1. triclinic AlPOTe2Se [P1, triclinic]: LDA electron effective mass 0.81 m₀
2. B1 AlN, biaxial ε∥ = -2.4%, (001) plane: PBEsol min. optical phonon freq. at Γ (imag. as negative) 367.8 cm-1, mean clamped-ion dielectric constant 5.081, polarization-averaged long-wavelength refractive index 2.254, birefringence (ne − no) 0.048 [measured: unstrained AlN (P63mc): electronic permittivity = 4.6; unstrained AlN (phase not stated): refractive index = 2.2 (single crystal, approximate, nearly constant over 400-600 nm)]